r²SCAN+rVV10 gives Li$_{2}$PbTeO$_{6}$ [#146] an average volume per atom of 11.5 Å^3/atom.
r2SCAN meta-GGA gives the barium technetium oxide Ba$_{4}$TcO$_{6}$ [#123] a ρ$_{calc}$ of 6.33 g/cc, a formation energy ΔE$_{cp}$ relative to the most competing phases of 20 meV atom⁻¹ and a cohesive energy E$_{c}$ of 5.48 eV/atom.
r²SCAN+rVV10 predicts that CaBe2As2 [Pnma] has an average volume per atom of 17.0 Å^3/atom.
r2SCAN meta-GGA gives Ni$_{9}$Zn$_{2}$SbN$_{3}$ [#123] a ρ$_{calc}$ of 8.40 g/cc, a cohesive energy E$_{c}$ of 4.20 eV/atom and a density of states at the Fermi level of 0.54 per eV per atom.